| formula | space group | theory | net magnetic moment [μB/atom] |
|---|---|---|---|
| Y2VMnC3 | No. 8 | r²SCAN | 0.00 |
| BaMoAgP3 | No. 2 | r²SCAN | 0.00 |
| Ba2CaY2C3 | P-1 | r²SCAN | 0.00 |
| As2O3 | No. 114 | HSE06+D3 | 0.00 |